HSE06 predicts that cubic barium iridium nickel oxide Ba<sub>2</sub>IrNiO<sub>6</sub> (Fm-3m) has a calculated band gap E<sub>g</sub> of 1.7 eV.
vdW-DF3-opt2 predicts that monoclinic ordered Cd<sub>0.5</sub>Hg<sub>0.5</sub>Se<sub>0.5</sub>S<sub>0.5</sub> (Cc) has a calculated band gap E<sub>g</sub> of 0.0 eV.